{"compound": "GaN(0001) with 0.75 ML F (relative to top-layer Ga) and 3.8 HF nm⁻² adsorbed", "system": "removal of one surface atom as GaF3(g), 1.05 nm² slab cell", "method": "rev-vdW-DF2//r2SCAN+rVV10", "remark": "not checked against measurements; a rebuilt layer, which a real surface needn't reach; an upper bound; the polar slab has an unscreened field", "removal energy at the easiest site found, with any ligands taken from the surface [eV]": 3.90}
{"compound": "diamond(100)-(2×1), with one H on each dimer atom, after replacing 7.9 H per nm² by F", "system": "removal of one surface atom as CF(g), 1.01 nm² slab cell", "method": "r2SCAN+rVV10", "remark": "not checked against measurements; an upper bound", "removal energy at the easiest site found, with any ligands taken from the surface [eV]": 9.18}
{"compound": "4H-SiC(000-1):H (1 ML H on the top C layer) after substitution of 9.2 H nm⁻² by I", "system": "removal of one surface atom as CI4(g), 0.98 nm² slab cell", "method": "RPBE//r2SCAN+rVV10", "remark": "not checked against measurements; an upper bound; on the hexagonally stacked one of this polytype's two terraces; this coverage is unstable against its neighbours, or a lower structure was missed", "removal energy at the easiest site found, with any ligands taken from the surface [eV]": -3.11}
{"compound": "Cl-covered Pd(100) at a coverage of 6.6 Cl atoms/nm², starting from the clean surface", "system": "removal of one surface atom as Pd(g), 1.21 nm² slab cell", "method": "RPBE//r2SCAN+rVV10", "remark": "not checked against measurements; an upper bound; its electronic state is in doubt; r2SCAN+rVV10's magnetism here may be an artefact", "removal energy at the easiest site found, with any ligands taken from the surface [eV]": 2.97}
{"compound": "O-covered Rh(111) at a coverage of 4.0 O atoms/nm², starting from the clean surface", "system": "removal of one surface atom as Rh(g), 0.75 nm² slab cell", "method": "RPBE//r2SCAN+rVV10", "remark": "not checked against measurements; an upper bound; r2SCAN+rVV10's magnetism here may be an artefact", "removal energy at the easiest site found, with any ligands taken from the surface [eV]": 6.23}
{"compound": "rearranged OH-terminated amorphous InGaZnO4 after adsorption of 5.2 HCl/nm²", "system": "removal of one surface atom as ZnCl2(g), 1.16 nm² slab cell", "method": "rev-vdW-DF2//r2SCAN+rVV10", "remark": "not checked against measurements; a rebuilt layer, which a real surface needn't reach; an upper bound; one patch of a glass that a learned potential made", "removal energy at the easiest site found, with any ligands taken from the surface [eV]": 2.33}
{"compound": "O/InP(110) with 4.1 O atoms nm⁻² adsorbed on the originally clean surface", "system": "removal of one surface atom as InO(g), 1.47 nm² slab cell", "method": "HSE06//r2SCAN+rVV10", "remark": "not checked against measurements; a rebuilt layer, which a real surface needn't reach; an upper bound", "removal energy at the easiest site found, with any ligands taken from the surface [eV]": 5.67}
{"compound": "Ge(100)-(2×1), with one Cl on each dimer atom, after replacing 1.6 Cl per nm² by F", "system": "removal of one surface atom as GeF2(g), 1.28 nm² cell", "method": "RPBE//r2SCAN+rVV10", "remark": "not checked against measurements; an upper bound", "removal energy at the easiest site found, with any ligands taken from the surface [eV]": 1.31}
{"compound": "F/HfN(100) with 29.4 F atoms nm⁻² adsorbed on the originally clean surface", "system": "removal of one surface atom as NF3(g), 0.81 nm² slab cell", "method": "rev-vdW-DF2//r2SCAN+rVV10", "remark": "not checked against measurements; a rebuilt layer, which a real surface needn't reach; an upper bound; its electronic state is in doubt; the slab may be too thin", "removal energy at the easiest site found, with any ligands taken from the surface [eV]": 12.57}
{"compound": "rearranged fluorinated h-La2O3(0001) (with F) plus 6.7 nm⁻² of adsorbed HF", "system": "removal of one surface atom as LaF3(g), 1.20 nm² slab cell", "method": "RPBE//r2SCAN+rVV10", "remark": "not checked against measurements; a rebuilt layer, which a real surface needn't reach; an upper bound", "removal energy at the easiest site found, with any ligands taken from the surface [eV]": 2.86}
{"compound": "originally adsorbate-free bixbyite Y2O3(111) following oxygen-to-bromine exchange (4.6 O removed per nm², 2 Br added per O removed)", "system": "removal of one surface atom as YBr3(g), 1.94 nm² slab cell", "method": "RPBE//r2SCAN+rVV10", "remark": "not checked against measurements; a rebuilt layer, which a real surface needn't reach; an upper bound", "removal energy at the easiest site found, with any ligands taken from the surface [eV]": 0.70}
{"compound": "HF-covered buckled-dimer Si0.5Ge0.5(100)-p(2×2) (6.5 HF per nm², starting from the bare surface)", "system": "removal of one surface atom as SiF4(g), 1.23 nm² slab cell", "method": "HSE06//r2SCAN+rVV10", "remark": "not checked against measurements; a rebuilt layer, which a real surface needn't reach; an upper bound; one random arrangement of the alloy", "removal energy at the easiest site found, with any ligands taken from the surface [eV]": 2.00}
{"compound": "initially pristine α-quartz SiO2(0001) siloxane surface in which 1.4 oxygen atoms per nm² have each been exchanged for 2 F", "system": "removal of one surface atom as SiF4(g), 1.44 nm² slab cell", "method": "rev-vdW-DF2//r2SCAN+rVV10", "remark": "not checked against measurements; an upper bound", "removal energy at the easiest site found, with any ligands taken from the surface [eV]": 5.55}
{"compound": "silicon (110) surface, fully hydrogen-terminated with one H per top Si atom, after adsorbing 9.6 H per nm²", "system": "removal of one surface atom as SiH4(g), 1.25 nm² slab cell", "method": "r2SCAN+rVV10", "remark": "not checked against measurements; a rebuilt layer, which a real surface needn't reach; an upper bound", "removal energy at the easiest site found, with any ligands taken from the surface [eV]": 1.29}
{"compound": "O/ZrN(100) with 7.2 O atoms nm⁻² adsorbed on the originally clean surface", "system": "removal of one surface atom as NO(g), 0.84 nm² slab cell", "method": "rev-vdW-DF2//r2SCAN+rVV10", "remark": "not checked against measurements; a rebuilt layer, which a real surface needn't reach; an upper bound; the slab may be too thin", "removal energy at the easiest site found, with any ligands taken from the surface [eV]": 8.04}
{"compound": "fluorinated anatase TiO2(101), with 5.2 terminal F and 5.2 bridging F per nm², after replacing 3.4 O per nm² by 2 F each", "system": "removal of one surface atom as TiF4(g), 1.16 nm² cell", "method": "r2SCAN+rVV10", "remark": "not checked against measurements; a rebuilt layer, which a real surface needn't reach; an upper bound", "removal energy at the easiest site found, with any ligands taken from the surface [eV]": 1.85}